Calculated properties

Nb2VN3 (R32), +2.4% uniaxial strain along [1-100], other dimensions held by r²SCAN => D(E) averaged from about 0.2 eV below to about 0.2 eV above E_F 0.101 states/eV per atom, E(ε) − E(0) 9.615 meV/atom, uniaxial normal stress (compression negative) 12.93 GPa
Ir3PdNi4 (Pmm2), on the lattice of Co3PdNi4 by PBEsol => D(E) averaged from about 0.2 eV below to about 0.2 eV above E_F 1.248 states/eV per atom
Co2Al2Sn (P-3m1) by r²SCAN => D(E) averaged from about 0.2 eV below to about 0.2 eV above E_F 0.669 states/eV per atom
Cu4In3Sn2Sb (P3m1) by MS0 => D(E) averaged from about 0.2 eV below to about 0.2 eV above E_F 0.341 states/eV per atom
Ge5Si4C (Imm2), at 10 GPa by BEEF-vdW => D(E) averaged from about 0.2 eV below to about 0.2 eV above E_F 0.047 states/eV per atom
YFeGa5 (P4/mmm) by HSE06 => D(E) averaged from about 0.2 eV below to about 0.2 eV above E_F 0.302 states/eV per atom
CoNi4Al5 (P3m1), -3.6% biaxial strain in the (0001) plane, other dimensions held by LDA => D(E) averaged from about 0.2 eV below to about 0.2 eV above E_F 0.690 states/eV per atom, degree of spin polarisation around E_F -15.60 %, max. atomic spin moment m_s 0.725 μ_B, E(ε) − E(0) 36.88 meV/atom, mean in-plane stress σ_∥ (positive = tensile) -14.92 GPa
MoCr4Al (F-43m), +1.5% uniaxial strain along [110], other dimensions held by MS1 => D(E) averaged from about 0.2 eV below to about 0.2 eV above E_F 0.525 states/eV per atom, E(ε) − E(0) 3.225 meV/atom, uniaxial normal stress (compression negative) 5.477 GPa
In2PdAu3Sn3 (P3m1) by vdW-DF2 => D(E) averaged from about 0.2 eV below to about 0.2 eV above E_F 0.356 states/eV per atom
TaNbMn2Ni4 (P4/mmm) by TM => D(E) averaged from about 0.2 eV below to about 0.2 eV above E_F 0.695 states/eV per atom, degree of spin polarisation around E_F -42.79 %, max. atomic spin moment m_s 2.514 μ_B
PtSn4 (Ccce), +2.25% shear strain between [010] and [001] by PBEsol => D(E) averaged from about 0.2 eV below to about 0.2 eV above E_F 0.312 states/eV per atom, E(ε) − E(0) 0.727 meV/atom, stress in shear 0.372 GPa
TiV2W (Immm), -2% biaxial strain in the (100) plane by r²SCAN => D(E) averaged from about 0.2 eV below to about 0.2 eV above E_F 1.300 states/eV per atom, avg. Fermi velocity v_F 3.160 10⁵ m/s, E(ε) − E(0) 11.60 meV/atom, mean in-plane stress σ_∥ (positive = tensile) -6.186 GPa
UCoGa5 (P4/mmm), +0.5% biaxial strain in the (001) plane by HSE06 => D(E) averaged from about 0.2 eV below to about 0.2 eV above E_F 0.309 states/eV per atom, E(ε) − E(0) 0.563 meV/atom, mean in-plane stress σ_∥ (positive = tensile) 1.073 GPa
Cr2TaMoC4 (Pmm2), -0.75% uniaxial strain along [010] by MS2 => D(E) averaged from about 0.2 eV below to about 0.2 eV above E_F 0.479 states/eV per atom
Cu3In2Sb (Amm2) by r²SCAN => D(E) averaged from about 0.2 eV below to about 0.2 eV above E_F 0.331 states/eV per atom
Ru4CoAu4 (I4/mmm) by PBEsol => D(E) averaged from about 0.2 eV below to about 0.2 eV above E_F 1.230 states/eV per atom, degree of spin polarisation around E_F -29.26 %, max. atomic spin moment m_s 1.940 μ_B
Ta2Cr3 (I4/mmm), on the lattice of V2Cr3 by MS-B86bl => D(E) averaged from about 0.2 eV below to about 0.2 eV above E_F 0.538 states/eV per atom
Mo2W5 (R-3m) by HSE06 => D(E) averaged from about 0.2 eV below to about 0.2 eV above E_F 0.368 states/eV per atom, G_VRH 173.2 GPa, E_VRH 440.8 GPa, second-order elastic constant C11 544.5 GPa, second-order elastic constant C12 203.2 GPa, second-order elastic constant C13 217.9 GPa
Mo2Co (I4/mcm), -2.25% uniaxial strain along [110] by revTPSS => D(E) averaged from about 0.2 eV below to about 0.2 eV above E_F 1.086 states/eV per atom
Sn2GePb5 (Amm2) by rSCAN => D(E) averaged from about 0.2 eV below to about 0.2 eV above E_F 0.182 states/eV per atom
MoPd (Pmma), +4.5% biaxial strain in the (100) plane by OFR2 => D(E) averaged from about 0.2 eV below to about 0.2 eV above E_F 0.869 states/eV per atom, avg. Fermi velocity v_F 3.363 10⁵ m/s
BaAs3 (C2/m), +2% uniaxial strain along [001], other dimensions held by PBEsol => D(E) averaged from about 0.2 eV below to about 0.2 eV above E_F 0.125 states/eV per atom, E(ε) − E(0) 2.085 meV/atom, uniaxial normal stress (compression negative) 1.250 GPa
Mo2TiS6 (P-31m), on the lattice of Hf2TiS6 by PBEsol+SOC => D(E) averaged from about 0.2 eV below to about 0.2 eV above E_F 0.864 states/eV per atom, max. atomic spin moment m_s 0.276 μ_B, maximum on-site orbital magnetic moment (absolute value) 0.005 μ_B
NaCa2Ga4 (Immm), -2.25% biaxial strain in the (100) plane by PBEsol => D(E) averaged from about 0.2 eV below to about 0.2 eV above E_F 0.463 states/eV per atom, mean in-plane stress σ_∥ (positive = tensile) -1.895 GPa